[r2SCAN] YNiSi (Pnma), for T = 600 K (remark: metallic, and in good metals electrons carry most of the heat; by r2SCAN, their part is 17 W/(m K) at 300 K; the lattice part leaves out scattering by electrons, so may be too high): lattice component of thermal conductivity (κ_l) = 2.1 W m-1 K-1, isotopically pure κ_ph = 2.1 W m-1 K-1, lattice thermal conductivity at a crystallite size of 100 nm = 1.7 W m-1 K-1, lattice thermal diffusivity = 0.88 mm²/s, constant-volume heat capacity = 2.39 MJ/(m³ K), heat-capacity-weighted anharmonic linewidth (% of frequency) = 4.8